Q: What does harmonic transition-state theory on optB88-vdW//rev-vdW-DF2 give for the reaction CH3OH* → CH3* + OH* on Ir(111) precovered with 1.9 hfac per nm² (1.61 nm² cell, hfac: hexafluoroacetylacetonate) (remark: the same calculation in rev-vdW-DF2 missed its lab check on clean surfaces' barriers)?
A: The log10(k_f/s⁻¹) at 200 °C is -8.8, the log10(k_f/s⁻¹) at 300 °C is -5.0, the log10(k_f/s⁻¹) at 400 °C is -2.3 and the log10 of the reactive sticking coefficient at 300 °C, neglecting site blocking by the layer is -13.8.

Q: What does harmonic transition-state theory on rev-vdW-DF2 give for the dissociation of adsorbed HCOOH to adsorbed COOH and H on Mo(110) with 2.3 preadsorbed acetylacetonate ligands per nm² (1.75 nm² cell, acac: acetylacetonate) (remark: this method missed its lab check on clean surfaces' barriers; the layer has a lower arrangement that the search missed; the saddle is mainly another motion than the bond's breaking)?
A: The log10(k_f/s⁻¹) at 200 °C is 11.6, the log10(k_f/s⁻¹) at 300 °C is 11.9, the log10(k_f/s⁻¹) at 400 °C is 12.0 and the log10 of the reverse rate constant in s⁻¹ at 300 °C, per site at unit coverages is 5.9.

Task: estimate the harmonic transition-state theory on r²SCAN+rVV10//rev-vdW-DF2 result for the bond-breaking step that turns adsorbed AlCl4 into adsorbed AlCl3 plus chlorine adatom on Al/Ru-terminated RuAl(110) (remark: the same calculation in rev-vdW-DF2 missed its lab check on barriers; the slab's lower magnetic state isn't used).
Answer: log10(k_f/s⁻¹) at 200 °C 10.3, log10(k_f/s⁻¹) at 300 °C 10.7, log10(k_f/s⁻¹) at 400 °C 10.9 and log10 of the reverse rate constant in s⁻¹ at 300 °C, per site at unit coverages 4.8

Q: What does harmonic transition-state theory on RPBE//rev-vdW-DF2 give for the surface reaction Al(CH3CH(CH2)CH3)3Cl(ads) → Al(CH3CH(CH2)CH3)2Cl(ads) + CH3CH(CH2)CH3(ads) on aluminum-terminated NiAl(100)?
A: The log10(k_f/s⁻¹) at 200 °C is 11.4, the log10(k_f/s⁻¹) at 300 °C is 11.8, the log10(k_f/s⁻¹) at 400 °C is 12.0 and the log10 of the reverse rate constant in s⁻¹ at 300 °C, per site at unit coverages is 1.8.

Task: estimate the harmonic transition-state theory on r²SCAN+rVV10//rev-vdW-DF2 result for the reaction O2* → 2 O* on Rh(111) precovered with 2.5 Me-amd per nm² (1.57 nm² cell, Me-amd: N,N'-dimethylacetamidinate) (remark: the same calculation in rev-vdW-DF2 missed its lab check on clean surfaces' barriers; the slab's lower magnetic state isn't used).
Answer: log10(k_f/s⁻¹) at 200 °C 11.7, log10(k_f/s⁻¹) at 300 °C 11.9, log10(k_f/s⁻¹) at 400 °C 12.1 and log10 of the reverse rate constant in s⁻¹ at 300 °C, per site at unit coverages -11.3

Task: estimate the harmonic transition-state theory on r²SCAN+rVV10//rev-vdW-DF2 result for the reaction Ru(CH2CHCHCH2)(PhEt)* → Ru(CH2CHCHCH2)* + PhEt* on Ru(0001) precovered with 7.5 H per nm² (1.59 nm² cell, PhEt: ethylbenzene) (remark: the same calculation in rev-vdW-DF2 missed its lab check on clean surfaces' barriers; a bond is so stretched that an adsorbate may be little more than its pieces; may be too fast, as any rise to the separated fragments isn't counted).
Answer: log10(k_f/s⁻¹) at 200 °C 12.6, log10(k_f/s⁻¹) at 300 °C 12.6 and log10(k_f/s⁻¹) at 400 °C 12.7

Q: What does harmonic transition-state theory on r²SCAN+rVV10//rev-vdW-DF2 give for the reaction Si2Cl6* → SiCl2SiCl3* + Cl* on Si-terminated C54-TiSi2(111) precovered with 3.3 (Cp) per nm² (1.82 nm² surface supercell) (remark: the same calculation in rev-vdW-DF2 missed its lab check on clean surfaces' barriers; the barrier may be too high, as the path starts above the reactants' lowest state; the barrier may be too low, as DFT didn't follow the whole path; may be too fast, as any rise to the separated fragments isn't counted)?
A: The log10(k_f/s⁻¹) at 200 °C is -4.8, the log10(k_f/s⁻¹) at 300 °C is -1.6, the log10(k_f/s⁻¹) at 400 °C is 0.6 and the log10 of the reactive sticking coefficient at 300 °C, neglecting site blocking by the layer is -14.0.

Q: What does harmonic transition-state theory on optB88-vdW//rev-vdW-DF2 give for the reaction Mo(N(CH3)2)3(NH3)* → Mo(HN(CH3)2)(N(CH3)2)2(NH2)* on Mo/N-terminated β-Mo2N(001) (remark: the same calculation in rev-vdW-DF2 missed its lab check on barriers; only an estimate, as no saddle converged; further bonds break past the saddle)?
A: The log10(k_f/s⁻¹) at 200 °C is 2.1, the log10(k_f/s⁻¹) at 300 °C is 4.0, the log10(k_f/s⁻¹) at 400 °C is 5.3 and the log10(k_rev/s⁻¹) at 300 °C is -0.6.

Task: estimate the harmonic transition-state theory on optB88-vdW//rev-vdW-DF2 result for the reaction AlH3(N(CH3)3)* → AlH2(N(CH3)3)* + H* on Al-terminated θ-CuAl2(001) precovered with 1.1 hfac per nm² (1.83 nm² cell, hfac: hexafluoroacetylacetonate) (remark: the same calculation in rev-vdW-DF2 missed its lab check on clean surfaces' barriers; may be too fast, as any rise to the separated fragments isn't counted).
Answer: log10(k_f/s⁻¹) at 200 °C 9.1, log10(k_f/s⁻¹) at 300 °C 9.8, log10(k_f/s⁻¹) at 400 °C 10.4 and log10 of the reactive sticking coefficient at 300 °C, neglecting site blocking by the layer 0.0

Task: estimate the harmonic transition-state theory on rev-vdW-DF2 result for the reaction Hf(N(CH3)2)(NH2)(Cp)* → Hf(N(CH3)2)Cp(NH)* + H* on Hf/N-terminated HfN(100) (remark: this method missed its lab check on barriers; the barrier may be too low, as DFT didn't follow the whole path).
Answer: log10(k_f/s⁻¹) at 200 °C 5.3, log10(k_f/s⁻¹) at 300 °C 6.6, log10(k_f/s⁻¹) at 400 °C 7.5 and log10 of the reverse rate constant in s⁻¹ at 300 °C, per site at unit coverages 0.4

Q: What does harmonic transition-state theory on optB88-vdW//rev-vdW-DF2 give for the reaction Ni(CH2CHCH2)(Cp)* → Ni(CH2CHCH2)* + (Cp)* on Ni/Si-terminated NiSi(111) precovered with 3.5 CH3 per nm² (1.16 nm² surface supercell) (remark: the same calculation in rev-vdW-DF2 missed its lab check on clean surfaces' barriers; the layer rearranges into a higher form than its reference, and a lower one may exist; the barrier may be far too high, as the path may not begin at the reactant's lowest pose; may be too fast, as any rise to the separated fragments isn't counted)?
A: The log10(k_f/s⁻¹) at 200 °C is 5.1, the log10(k_f/s⁻¹) at 300 °C is 6.4 and the log10(k_f/s⁻¹) at 400 °C is 7.3.

Task: estimate the harmonic transition-state theory on rev-vdW-DF2 result for the reaction Al(N(CH3)2)Br* → Al(N(CH3)2)* + Br* on Al-terminated D023-ZrAl3(110) (remark: this method missed its lab check on barriers).
Answer: log10(k_f/s⁻¹) at 200 °C 7.2, log10(k_f/s⁻¹) at 300 °C 8.1, log10(k_f/s⁻¹) at 400 °C 8.8 and log10 of the reverse rate constant in s⁻¹ at 300 °C, per site at unit coverages 11.4